First-principles data

Formula, Space group, Case, Theory, Remark, Result
hexagonal B₃Ru₂, P6₃/mmc, r2SCAN lattice parameters and atomic positions, r2SCAN, -, ballistic conductance per unit area across the (0001) plane 0.349 ×10¹⁵ S/m²; ballistic conductance per unit area across the (101̄0) plane 0.505 ×10¹⁵ S/m²; ballistic conductance per unit area across the (112̄0) plane 0.538 ×10¹⁵ S/m²; ballistic conductance per unit area across the (101̄1) plane 0.517 ×10¹⁵ S/m²
"otherwise clean Si(001)-2×1, with one Sn atom just under the site", -, "reaction H* + H* → H2(g) (recombinative desorption) at neighbouring atoms of two dimers in one row (Si-H and Si-H), 2.36 nm² cell", HSE06-D3(BJ)//r2SCAN+rVV10, not checked against measurements, "energy change of reaction, final state = separated products 1.75 eV; ΔEr to the adsorbed product state, prior to desorption 1.65 eV; ΔE_des of the gaseous product 0.11 eV"